First-principles data

PET-OMAD-S (machine-learned potential) gives trigonal AgSn intermetallic (P-3m1) (at the lattice parameters of AgAl) (remark: without LO-TO splitting) a highest zone-center phonon of 264 cm⁻¹.